Calculated properties

compound; symmetry; case; method; result
CuI3; #166; -; r2SCAN+D4; "optical reflectance for 633 nm light 19 %; solar absorption efficiency of a flat surface 82 %"
Re3BeAlSi4; I4mm; wavelength: 633, thickness: 10; r2SCAN; "optical reflectance for 633 nm light 40 %; quasi-static Q_LSPR (−ε1/ε2) at 633 nm 0.00; L* colour parameter 70; a* (CIE 1976 L*a*b*) 0.00; color coordinate b* -3; chroma in the L*a*b* color space 3"